Computed values

| Formula | Space group | System | Method | Remark | Calculated band gap E_g [eV] | expt. |
|---|---|---|---|---|---|---|
| TaNb4Ga3 | I4/mcm | - | HSE06 hybrid DFT | - | 0.00 | - |
| Zr2N2O | I4/mmm | - | HSE06 hybrid DFT | doubtful: two programs disagree under PBEsol | 2.70 | - |
| SiGe | Pmma | (0 0 1) slab, H-passivated thin film, t = 16.6 Å | HSEsol+SOC | - | 1.30 | Si0.5Ge0.5 (alloy, amorphous): optical gap = 1.43 eV (film, hydrogenated a-Si,Ge:H, about 50 at.% Ge, magnetron sputtered, Tauc plot) |
| Mg2Ni10AsP3 | C2 | - | HSE03 | - | 0.00 | - |